crystal, symmetry, system, theory, result
TiPdAl, P63/mmc, "Ti_Pd^{×} defect, 36-atom supercell", r2SCAN meta-GGA, mean outward shift of the defect site's first shell of neighbours 0.036 Å; largest shift of a host atom 0.157 Å
IrCo, I41/amd, -, HSE06 hybrid DFT, density of states within about 0.2 eV of the Fermi level 0.532 states/eV per atom; spin polarisation near the Fermi level -7.48 %; largest spin moment on one atom 2.031 μB